Calculated properties

## CuBiBr2I2 in P2/m, at 6 GPa
LDA+U results
electron effective mass: 0.32 m_e

## PdCo$_3$Si$_4$ in R3
MACE-MPA-0 (machine-learned potential) results
elastic constant C44: 84.62 GPa
Poisson's ratio (Hill average): 0.322
longitudinal speed of sound in a polycrystal: 6.947 km/s
transverse speed of sound in a polycrystal: 3.558 km/s
elastic Debye temperature: 525.2 K